Within r2SCAN, CaPd3Sn2 (P6/mmm) is found to have a nearest neighbours (Pd–Sn) of 2.69 Å and a nearest neighbours (Ca–Sn) of 3.38 Å.

CsIn₇S₉ (Pmmn) was studied in r2SCAN+rVV10, where its nearest neighbours (In–S) equals 2.42 Å and its nearest neighbours (Cs–S) equals 3.38 Å.